Relaxed structures from a DFT study of the gas-phase ligand exchange HfI4 + Ga(CH3)3 → Hf(CH3)I3 + Ga(CH3)2I

They can include metastable forms and fragments. Learned potentials proposed many of the starting structures.

The products' complex (3 C, 1 Ga, 9 H, 1 Hf and 4 I atoms, singlet), relaxed in ωB97X-D3(BJ):
18
pbc="F F F"
Hf -0.631 -0.55 -2.285
I -1.098 -1.879 0.208
I -1.215 1.024 -4.381
I -1.113 1.768 -0.683
I -1.327 -2.878 -3.427
Ga -0.477 0.371 1.509
C 1.529 -0.604 -2.349
H 1.866 -0.849 -3.371
H 1.949 0.38 -2.074
H 1.928 -1.368 -1.66
C 1.476 0.405 1.616
H 1.833 -0.325 2.358
H 1.828 1.404 1.916
H 1.924 0.158 0.643
C -1.907 0.688 2.803
H -2.891 0.575 2.325
H -1.835 1.706 3.216
H -1.839 -0.028 3.636

An intermediate (3 C, 1 Ga, 9 H, 1 Hf and 4 I atoms, singlet), relaxed in ωB97X-D3(BJ):
18
pbc="F F F"
Hf -1.803 -0.782 0.452
I -0.596 -1.676 -1.977
I -4.164 -0.239 -0.68
I -2.353 -3.254 1.314
I -1.981 0.622 2.74
Ga 0.685 0.111 -0.452
C 2.407 0.67 -1.167
H 3.085 -0.191 -1.263
H 2.285 1.129 -2.159
H 2.879 1.408 -0.5
C 0.736 -1.047 1.212
H 1.174 -0.395 1.983
H 1.483 -1.791 0.893
H -0.016 -1.652 1.749
C -0.794 1.499 -0.486
H -0.435 2.29 0.189
H -1.886 1.462 -0.321
H -0.703 1.838 -1.529

The products' complex (3 C, 1 Ga, 9 H, 1 Hf and 4 I atoms, singlet), relaxed in ωB97X-D3(BJ):
18
pbc="F F F"
Hf -0.592 -1.272 1.989
I -0.408 -0.668 4.599
I 0.411 -2.08 -0.566
I 1.246 0.882 1.58
I -1.294 -3.845 2.303
Ga 1.152 0.443 -1.056
C -2.46 -0.341 1.426
H -3.251 -0.634 2.137
H -2.37 0.759 1.442
H -2.769 -0.66 0.415
C 3.002 0.372 -1.68
H 3.447 1.379 -1.683
H 3.05 -0.029 -2.705
H 3.605 -0.273 -1.025
C -0.455 1.356 -1.697
H -0.697 1.035 -2.722
H -1.316 1.132 -1.052
H -0.301 2.446 -1.704
